LiTl5O8 (F-43m, no. 216) was studied in hybrid DFT (HSE06), where its calculated energy band gap equals 0.42 eV. Within r²SCAN+rVV10, LaAgO3 (R-3c, no. 167) is found to have an average volume per atom of 13.3 A^3/atom. BaAg5 (P6/mmm, no. 191) was studied in DFT (r2SCAN), where its formation energy per atom equals -0.16 eV atom⁻¹. Within r²SCAN+U, BiCoO(PO4) (P21/c, no. 14) is found to have a net spin moment of 0.00 μ_B/atom. Within the study of adsorption in BEEF-vdW (on RPBE's structures), Fe4Ga(121) surface (I4/m, no. 87) is found to have a standard deviation of the hydrogen adsorption energy over the BEEF-vdW ensemble of 0.07 eV, a standard deviation of the nitrogen adsorption energy over the BEEF-vdW ensemble of 0.29 eV and a Bayesian error estimate (BEEF-vdW) for the difference in hydrogen and nitrogen adsorption energies of 0.24 eV. Within DFT (r2SCAN), Tb2FeCo3 (R-3m, no. 166) is found to have a formation energy per atom of -0.11 eV atom⁻¹. Ba7W4O19 (C2/m, no. 12) was studied in DFT (r2SCAN), where its average volume per atom equals 14.9 A^3/atom. Within RPBE, the (11-20) surface of YCuSi (P63/mmc) (slab: large) is found to have a H adsorption energy (RPBE) of -0.738 eV. Within DFT (r2SCAN), Sc5MgCo4 (P4/mmm, no. 123) is found to have a calculated energy band gap of 0.00 eV. Ca4Zr3TiO12 (P-1, no. 2) was studied in derived from HSE06, and from the study of self-trapping (r²SCAN, with the carrier's self-interaction removed), with any spin-orbit correction, where its calculated energy gap, corrected for any spin-orbit coupling, minus the depth of the self-trapped electron state below the CBM equals 3.33 eV. Within DFT (r2SCAN), BaThV2O8 (I-4m2) is found to have a formation energy per atom of -3.18 eV atom⁻¹. La4Rh3Au(110) surface (Pmm2, no. 25) was studied in DFT (r2SCAN), where its γ_surf equals 0.85 J m-2. The (100) surface of Be8Cd8Ge16BiP31 (P1) was studied in DFT (r2SCAN) (remark: may be polar), where its γ_surf equals 0.93 J m-2. Pt5Sn2(001) surface (P4/mmm, no. 123) was studied in DFT (r2SCAN), where its E_ads(H) from r2SCAN equals -0.54 eV. lithium chloride (P63mc, no. 186) was studied in HSE06+D3, where its net spin moment equals 0.00 μ_B/atom. The (310) surface of CuCdGaS3 (C2221) (against: water) was studied in HSE06, as a correction to r²SCAN+rVV10, where its ionization energy (HSE06) equals 5.96 eV and its electron affinity (EA) from the HSE06 hybrid functional equals 4.03 eV. YNi6Si4 (P-6m2, no. 187) was studied in DFT (r2SCAN), where its net spin moment equals 0.00 μ_B/atom. Sr3Ga2O6 (R-3m) was studied in r²SCAN+U, where its average volume per atom equals 16.2 A^3/atom. Within DFT (r2SCAN), P_i in fcc cobalt is found to have an E_bind (single P interstitial) of -2.69 eV, a relaxation volume of one P interstitial of 15.6 Å^3 and a change in total magnetization of the cell upon insertion of one P atom of -2.61 μ_B. indium monoxide (Pbca, no. 61) was studied in hybrid DFT (HSE06), where its formation energy per atom equals -1.29 eV atom⁻¹. Within r²SCAN+U+rVV10, Li4Mn3Cl10 (Cm) is found to have a calculated direct band gap of 3.87 eV. Within r²SCAN+U, Rb5V3O10 (P41212) is found to have a modulus of rigidity (G) of 15 GPa and an elastic modulus (E) of 38 GPa. Ho3CoO6 (Cmc21, no. 36) was studied in r²SCAN+U, where its D_calc equals 8.33 g/cc and its E_hull (compound itself excluded from the hull) equals 29 meV per atom. Within DFT (r2SCAN), RbDyZnTe3 (Cmcm, no. 63) is found to have a modulus of rigidity (G) of 10 GPa and an elastic modulus (E) of 27 GPa.